With WC, we obtain for HfGeO4 (I41/a) an electron band mass of 0.75 m_e.